Simulation summary

TiPt [Cmcm]
functional: PBE
density: 12.54 g/cm³
cohesive energy: 6.32 eV/atom
states at Fermi level: 0.86 per eV per atom

Cr2MnN [C2221]
functional: r2SCAN
volume: 11.7 Å³/atom

MnNiF₄ [I4₁md]
functional: r2SCAN
magnetic moment: 0.00 μB/atom

SrMnP2 [P21/m]
functional: r2SCAN
formation energy: -0.94 eV/atom

Cs2Rh3Hg3Pb4 [P6/mmm]
functional: r2SCAN
calculated band gap: 0.00 eV

K2Co2F9 [P3m1]
functional: r2SCAN+U
remark: the magnetic order is undecided
largest atomic moment: 2.98 μB
magnetisation: 0.31 T
lead of parallel spins over the best other order: 0.0 meV per magnetic atom

Sr2MgMn2P2O2 [I4/mmm]
functional: r2SCAN
density: 4.43 g/cm³
energy above competing phases: -14 meV/atom
cohesive energy: 4.57 eV/atom

Ba2NCl [R-3m]
functional: the Bethe-Salpeter equation (on r2SCAN's bands)
binding energy of the lowest singlet exciton by the Bethe-Salpeter equation: 0.354 eV
height of the first bright exciton above the lowest singlet: 268 meV
separation of the lowest singlet from the first that isn't dark: 0.000 meV
height of the lowest singlet exciton above the lowest triplet: 59.1 meV